## ScAlO3 (space group #161)
LDA results
lattice parameter a: 5.031 Å
unit-cell edge length c: 13.00 Å

## Sc2CO (space group #166)
r2SCAN results
lattice parameter a: 3.243 Å
unit-cell edge length c: 15.88 Å

## TiSiC2 (space group #160), P incorporated on the C sublattice (P_C) (next to 3 Si and 1 Ti), 3.85% P doping
r2SCAN results
lattice parameter a: 3.204 Å
unit-cell edge length c: 16.16 Å
mean dopant-site bond length (CN = 4): 2.273 Å
ΔV/V (per-atom volumes): 2.132 %

## ordered InSe0.5S0.5 (space group #156), Bi incorporated on the Se sublattice (Bi_Se) (site 1 of 4), 8.33% Bi doping
PBE+D3(BJ) results
lattice parameter a: 3.952 Å
unit-cell edge length c: 33.35 Å
mean dopant-site bond length (CN = 3): 2.927 Å
ΔV/V (per-atom volumes): 1.031 %

## LaGaSe3 (space group R3c)
PBE results
lattice parameter a: 7.129 Å
unit-cell edge length c: 22.14 Å
density: 4.555 g/cm^3
mean NN distance: 2.482 Å
average distance between Ga and its 3 nearest neighbours: 2.348 Å

## Hf2GaSb3 (space group P-4m2), Hg substituting for Ga, 1 in 4
PBEsol results
lattice parameter a: 3.909 Å
unit-cell edge length c: 8.569 Å
mean dopant-site bond length (CN = 8): 2.924 Å
ΔV/V (per-atom volumes): 1.365 %

## ordered Sn0.5Ge0.5S0.5Se0.5 (space group #160)
r2SCAN results
lattice parameter a: 3.981 Å
unit-cell edge length c: 21.56 Å

## Ge3SSeTe (space group #156), Cu incorporated on the Ge sublattice (Cu_Ge) (next to 3 S), substituted fraction x = 1/12
PBEsol results
lattice parameter a: 3.890 Å
unit-cell edge length c: 10.16 Å
mean dopant-site bond length (CN = 3): 2.278 Å
ΔV/V (per-atom volumes): -1.493 %